Computed values

DFT-HSE06 run on polar orthorhombic ZrO2 (space group 29) with a cation-site Ti fraction of 6.25%, zero stress, single Zr30Ti2O64 SQS, single domain, axis 1 ∥ long axis, axis 3 ∥ P (fluorite reference) (remark: not checked against measurements) finished: piezoelectric constant d33 = -2.0 pm/V, piezoelectric constant d31 = -9.0 pm/V, piezoelectric constant d32 = -2.8 pm/V, piezoelectric constant d15 = -7.8 pm/V, piezoelectric constant d24 = 7.4 pm/V, piezoelectric constant d33,f of a clamped film (along c) = -4.47 pm/V
RPBE run on molybdenum adatom on cobalt (10-10) (remark: the same calculation in r2SCAN+rVV10 missed its lab check on metal adatoms; functionals disagree on its spin) finished: adsorption energy from the free atom (negative if bound) = -3.822 eV
r2SCAN+rVV10 run on Rh_6 cluster on the bare (0001) surface of θ-TaN with Ta as the outermost layer, unreacted with the surface (remark: this method missed its lab check; a larger cell may hold a lower, longer shape; the program warned about an electronic state; the slab's magnetism may be an artefact) finished: energy of the heaped or upright form less the flat-lying form = 4.07 eV
r2SCAN on HSE06 geometries run on HfZrO4 (No. 7), C substituting for O, polar orthorhombic phase, Hf and Zr in alternate (001) planes, charge +1, spin 1/2, on the O site with 2 Hf and 2 Zr at a mean 2.19 Å, about C1 symmetry, nucleus: Hf with 6 O at 2.02 to 2.36 Å and 1 C at 2.53 Å, 2.53 Å from the atom with the most spin (remark: this charge is never the stable one; the isotropic part lacks core polarization) finished: isotropic ¹⁷⁷Hf hyperfine coupling a = 26.6 MHz, axial ¹⁷⁷Hf hyperfine coupling b (A∥ = a + 2b) = 6.54 MHz